Calculated properties

We ran PBEsol ΔSCF on HSE06 geometries on an O atom (bonded to 2 Si at 1.62 to 1.66 Å with an angle of 145°; 3.4 Å from the defect's centre; 0.5 Å into the amorphous SiO2 from the interface) at a Si dangling bond (backed by three Si, a centre of the Pb family) (charge 0; spin moment 1 μB; 1.0 Å into the Si from the interface) in a stack of (110) silicon with a nitrided SiO2 dielectric (remark: atoms' shifts narrowly missed their lab check; one small model of the interface) and found that its initial-state component of the O 1s binding-energy shift, referenced to the average peak position inside the pristine a-SiO2 is 0.28 eV and its ΔBE(O 1s), final-state component, w.r.t. avg. BE inside defect-free a-SiO2 is -1.00 eV.
When an O atom (neighbours In at 2.08 Å (which has 5 O), In at 2.13 Å (6 O), In at 2.16 Å (5 O); 2.86 Å from the defect) at an O vacancy (charge 0; the missing O was bonded to 2 In and 2 Zn; nearest metals Zn at 1.6 Å, Zn at 1.9 Å, In at 2.1 Å, In at 2.5 Å and Ga at 3.4 Å) in amorphous InGaZnO_x (In/Ga/Zn molar ratio 2/1/1) (broadened by 1 eV, energy scale aligned to the experimental peak of ZnO) is calculated with LAK with a full core hole on r2SCAN geometries (remark: not checked against measurements; a learned potential made the glass), the O K-edge σ_abs at peak 1 of 3 is 1.15 Mb, the absolute height of the 2nd of 3 peaks in the oxygen K-edge absorption spectrum is 0.58 Mb and the O K-edge XAS peak height (absolute cross section, 3rd of 3 peaks) is 0.49 Mb.
When the reaction N-H* + HfCl4 → N-HfCl3* + HCl at a full inhibitor layer of trichloro(propyl)silane (bound by Si(nPr)Cl3 + H* → SiC3H7Cl2* + HCl; 2.6 per nm²) on non-crystalline Si3N4 with 4.3 surface NH2 and 4.3 surface NH per square nanometer (10 Pa gas pressure, 1.16 nm² cell) is calculated with transition-state theory on rev-vdW-DF2//r2SCAN+rVV10 (remark: not checked against measurements; an unconfirmed saddle; its edge-sharing tetrahedra may be unusually reactive; one patch of a glass that a learned potential made; the slab has a lower form; with estimated vibrations), the log10 of the site-normalized net reaction rate in s⁻¹ at 150 °C, with competing channels neglected is -20.0, the log10 of the site-normalized net reaction rate in s⁻¹ at 250 °C, with competing channels neglected is -16.5 and the log10 of the site-normalized net reaction rate in s⁻¹ at 350 °C, with competing channels neglected is -14.1.
When Al* on Al-terminated NiAl(100) (periodic surface cell of 1.0 square nanometres) is calculated with optB88-vdW//rev-vdW-DF2 (remark: not checked against measurements), the ΔEf per adsorbate at 1.0 nm^-2 vs. Al(s), mean is -0.61 eV, the ΔEf per adsorbate at 4.0 nm^-2 vs. Al(s), mean is -0.44 eV, the ΔEf per adsorbate at 6.0 nm^-2 vs. Al(s), mean is -0.33 eV, the ΔEf per adsorbate at 8.0 nm^-2 vs. Al(s), mean is -0.26 eV, the ΔEf per adsorbate at 12.1 nm^-2 vs. Al(s), mean is -0.18 eV and the ΔEf per adsorbate at 14.1 nm^-2 vs. Al(s), mean is -0.15 eV.
We ran r2SCAN-D4//ωB97X-D3(BJ) on gaseous TaH2F⁻ (quartet, anion of: fluorodihydridotantalum) (remark: the doublet is spin-contaminated, so the true gap may differ much; a ground state's spin is unsure) and found that its electronic spin-state splitting E_doublet − E_quartet is 0.11 eV.
When the gas-phase reaction Si3H8 → SiH(SiH3)2 + H is calculated with PBE0-D3(BJ), the bond dissociation energy at 298 K (as an enthalpy) is 343.6 kJ/mol and the reaction entropy change at 298 K, 1 bar is 124 J/(mol K).
When solid Hf(C5H5)2(OMe)Cl (molecular crystal, space group Pbca, 8 formula units per primitive cell, hypothetical packing copied from the Ti analogue) is calculated with rev-vdW-DF2, the shortest intermolecular d(Hf···C) is 4.39 Å.
We ran PBEsol on lanthanum and gallium co-doped monoclinic ZrO2 (P21/c) on 6.25% and 6.25% of cation sites respectively, with 3.12% of O sites vacant for charge compensation (stress-free, Zr28La2Ga2O62 SQS supercell, one configuration) (remark: not checked against measurements; the polar phase is strongly distorted) and found that its energy difference from the polar Pca2_1 phase, E − E(Pca2_1) is -24.5 meV per formula unit.
When the Ta_i defect in 4H-SiC (net spin moment: 1 μB for charge +2, 0 μB for charge +1) is calculated with r2SCAN (remark: such barriers missed their lab check, and real ones can be far lower), the Marcus hole-capture barrier, q = +1 is 0.77 eV.
We ran r2SCAN ΔSCF on r2SCAN+rVV10 geometries on a Cl atom (bonded to Si; one of 3 alike) of intact adsorbed SiCl4 on clean α-Al2O3(0001) slab (surface coverage 0.73 nm⁻²) (remark: not checked against measurements; at best metastable, as a reacted form is lower) and found that its ΔEB(Cl 2p3/2) relative to Si-bonded Cl in SiCl4 gas is -0.40 eV, its initial-state contribution to the Cl 2p3/2 core-level shift relative to Cl bonded to Si in gas-phase SiCl4 is 0.50 eV and its screening term in ΔEB(Cl 2p3/2) relative to Si-bound Cl in SiCl4(g) is -0.90 eV.
We ran r2SCAN+rVV10//rev-vdW-DF2 on adsorbed CCCCC on the Si-terminated (011) facet of IrSi (axes chosen so that b < a < c) (remark: the same calculation in rev-vdW-DF2 missed its lab check) and found that its ΔEf [CH4(g)/H2(g) reference] is 10.96 eV.
When the reaction O-H* + SnCl4 → O-SnCl3* + HCl on dried a-SiO2 substrate with strained Si exposed at the surface and free OH at 1.4 groups/nm² (1.45 nm² periodic slab model) is calculated with optB88-vdW//r2SCAN+rVV10 (remark: not checked against measurements; one patch of a glass that a learned potential made; the slab has a lower form), the reaction energy to the adsorbed products, relative to the separated reactants is -0.30 eV, the reaction energy to the fully separated products, referenced to the separated reactants is 0.04 eV and the energy required to desorb the gaseous product is 0.35 eV.
When [Cr(H2O)6]³⁺ + NH2OH ⇌ [Cr(NH2OH)(H2O)5]³⁺ + H2O in water (ligand, in any protonation state: hydroxylamine) is calculated with r2SCAN-D4/SMD//B3LYP-D4 with no outer waters (remark: the same calculation in ωB97M-V/SMD missed its lab check; the method's mean absolute error on like measurements is 8.8 log units), the log10 of the complex formation constant at 25 °C is 8.5.
When the aqueous cleavage of the Si-Ge bond of SiH(GeH3)(OH)-GeH3 (a cluster model of SiGe) by water (3 further explicit waters, in pure water, direct path with no adduct) is calculated with r2SCAN-D4/SMD//B3LYP-D4 (remark: this method missed its lab check; in ωB97M-V/SMD it lies below a neighboring minimum, so is no barrier from that side), the TS2 free energy referenced to the free reactants (H-transfer step, T = 25 °C) is 47.0 kJ/mol.
We ran HSE06 on polar orthorhombic (Pca21) Hf0.25Zr0.75O2 with Ge on 6.25% of the cation sites (stress-free, one quasi-random Zr23Hf7Ge2O64 cell) (remark: not checked against measurements) and found that its BH is 178 GPa and its isotropic aggregate shear modulus, (GV + GR)/2 is 88 GPa.
We ran LAK on AuLa2 (Pnma) (r2SCAN-optimized geometry with lattice parameters b < a < c) and found that its specific Sharvin conductance, (111) plane is 0.396 ×10¹⁵ S/m².
When B substituting for one Cu atom at a depth of 1.8 Å in Cu(100) is calculated with rev-vdW-DF2 (remark: this method missed its lab check on pure metals), the substitution energy E_sub with BH3 gas minus 3/2 H2 as the B reservoir and solid Cu as the Cu reservoir is 0.49 eV and the segregation energy relative to the equivalent site 5.4 Å below the surface (negative if this site is favored) is -0.24 eV.
When an O atom (bonded to 1 In, 1 Ga and 1 Zn at 1.86 to 2.21 Å) in low-density amorphous InGaZnO4 (5.24 g/cm³) (defect-free quenched configuration #5) is calculated with r2SCAN (remark: such values missed their lab check; a learned potential made the glass), the oxygen-17 quadrupolar coupling C_Q is 5.29 MHz and the η (EFG) is 0.62.
When the Ru adatom on the Al/Ru-terminated (103) surface of Os2Al3-type Ru2Al3 (ideal surface with the energetically preferred termination) is calculated with RPBE (remark: not checked against measurements; uses lower magnetic states in which it wasn't relaxed), the effective formation energy (stoichiometric bulk reference, 300 °C) is 0.75 eV.
When a C atom (bonded to H, 2 C and Pt; one of 2 alike) of intact adsorbed Pt(MeCp)Me3 on Ru(0001), with a quarter layer of O in hcp hollows (2×2) (coverage 0.99 per nm²) is calculated with r2SCAN ΔSCF on r2SCAN+rVV10 geometries (remark: its lab check passed, but had no case like this; partly dissociated, with a bond stretched by over 18%), the C 1s core-electron binding energy (CEBE) from EF on a scale anchored to one measured line is 284.02 eV.
When the reaction Rh(acac)(CO)2* → Rh(CO)2* + acac* on Rh(111) precovered with 5.1 O per nm² (1.57 nm² cell, acac: acetylacetonate) is calculated with harmonic transition-state theory on optB88-vdW//rev-vdW-DF2 (remark: the same calculation in rev-vdW-DF2 missed its lab check on clean surfaces' barriers; the barrier may be too high, as the path starts above the reactants' lowest state; may be too fast, as any rise to the separated fragments isn't counted), the log₁₀ of the forward rate constant kf (s⁻¹) at 200 °C is -0.3, the log₁₀ of the forward rate constant kf (s⁻¹) at 300 °C is 2.2, the log₁₀ of the forward rate constant kf (s⁻¹) at 400 °C is 4.0 and the log10 of the unblocked reaction probability per gas-surface encounter at 300 °C (no blocking by the layer) is 0.0.
When AuCd-type IrMo (r2SCAN-optimized geometry with lattice parameters b < a < c) is calculated with r2SCAN + Boltzmann transport with a constant mean free path (remark: not checked against measurements), the Δρ⊥/ρ0 (orbital, averaged over three axes, Bλ = 100 T·nm) is 0.92 %, the Δρ⊥/ρ0 (orbital, averaged over three axes, Bλ = 1000 T·nm) is 21 %, the orbital contribution to the longitudinal magnetoresistance at Bλ = 100 T nm, averaged over x, y and z is 0.25 % and the orbital contribution to the longitudinal magnetoresistance at Bλ = 1000 T nm, averaged over x, y and z is 5.1 %.
We ran r2SCAN+rVV10 on one Ne atom in amorphous SiBCN containing 8 atomic percent hydrogen (modeled as Si28B24N54C8H10) (transition state for passage through the bottleneck of one cell (ring of 4 Si, 3 B and 7 N), centred 1.85 Å from the nearest atom of the undeformed glass, tightest contact Ne to N at 2.25 Å) (remark: the glass is a bond-switching model) and found that its QTAIM charge of Ne is -0.06 e, its max. atomic displ. (host atoms) is 0.51 Å and its E_strain (glass) is 0.47 eV.
When interstitial H near the interface of Al2O3 on GaN(0001) (2.5 Å into the GaN from interface 1, the Ga face, (0001), of GaN against Al2O3, bonded to 1 N at charge +1, bonded to 2 Ga at charge -1) is calculated with TASK (remark: one site in one model; shallow levels aren't counted; its depth differs with its charge), the lowest-energy charge state with the Fermi level at the GaN valence band edge is 1 e and the lowest-energy charge state with the Fermi level at the GaN CBM is -1 e.
We ran RPBE//rev-vdW-DF2 on the reaction TaCp(CO)4(g) + 3 Al(C2H5)3(g) → Al3Ta(s) + CpH(g) + 9 C2H4(g) + 4 CO(g) + 4 H2(g) (remark: this method missed its lab check, putting depositions too far uphill) and found that its electronic contribution to the reaction energy is 9.07 eV, its Gibbs reaction energy at 200 °C, all gases at 1 bar each is -1.14 eV, its Gibbs reaction energy at 300 °C, all gases at 1 bar each is -2.97 eV and its Gibbs reaction energy at 400 °C, all gases at 1 bar each is -4.78 eV.
We ran r2SCAN on HSE06 geometries on the N_i defect in GaAs (charge 0, spin 1/2, about C2v symmetry, nucleus: Ga with 4 As at 2.43 to 2.45 Å, 5.8 Å from the atom with the most spin, mean of 4 alike) (remark: the isotropic part lacks core polarization; in a test radical the isotropic part was over 25% off the all-electron value) and found that its isotropic hyperfine parameter a(⁶⁹Ga) is 23.4 MHz and its axial hyperfine coupling constant b of ⁶⁹Ga (with A∥ = a + 2b) is 2.77 MHz.
We ran B2GP-PLYP-D3(BJ)//ωB97X-D3(BJ) on CClBr⁺ formation from gas-phase CCl2Br (e⁻ + CCl2Br → CClBr⁺ + Cl + 2e⁻) (remark: not checked against measurements) and found that its thermodynamic threshold (T = 0 K) is 11.76 eV.
We ran scalar-relativistic r2SCAN on an isolated pair of neutral Ar and Ni atoms (lowest electronic state found, spin-unrestricted) and found that its number of spin-up minus spin-down electrons with the atoms 0.2 Å apart is 2, its number of spin-up minus spin-down electrons with the atoms 0.25 Å apart is 2, its number of spin-up minus spin-down electrons with the atoms 0.3 Å apart is 2, its number of spin-up minus spin-down electrons with the atoms 0.35 Å apart is 2, its number of spin-up minus spin-down electrons with the atoms 0.4 Å apart is 2 and its number of spin-up minus spin-down electrons with the atoms 0.45 Å apart is 2.
We ran PW6B95-D3(BJ)//ωB97X-D3(BJ) on the gas-phase oxidative addition Ir(Me-amd)(CO)2 + H2 → IrH2(Me-amd)(CO)2 (Me-amd: N,N'-dimethylacetamidinate) (remark: the same calculation in ωB97M-V missed its lab check on activation energies) and found that its enthalpy barrier at 298 K with respect to the free reactants on the singlet potential energy surface is 83.2 kJ/mol.
When Br atom elimination from SnFBr upon gas-phase electron capture to leave the SnF⁻ anion is calculated with ωB97M-V//ωB97X-D3(BJ) (remark: not checked against measurements), the thermodynamic threshold (T = 0 K) is 2.33 eV.
We ran harmonic transition-state theory on rev-vdW-DF2 on the conversion of Al(CH3)* + H* to Al* + CH4* over the tungsten (110) surface (remark: this method missed its lab check on barriers) and found that its log₁₀(k1/s⁻¹), forward step, per site with θ = 1 for each adsorbed reactant, T = 200 °C is -7.9, its log₁₀(k1/s⁻¹), forward step, per site with θ = 1 for each adsorbed reactant, T = 300 °C is -4.2, its log₁₀(k1/s⁻¹), forward step, per site with θ = 1 for each adsorbed reactant, T = 400 °C is -1.7 and its log10 of the reverse rate constant in s⁻¹ at 300 °C, per site at unit coverages is 1.8.
We ran PBE0-D3(BJ) on the gas-phase reaction Mo2Cl8 → 2 MoCl4 (remark: not checked against measurements; a ground state's spin is unsure) and found that its enthalpy change of dissociation at 298 K is 47.8 kJ/mol and its ΔS at 298 K and 1 bar is 170 J/(mol K).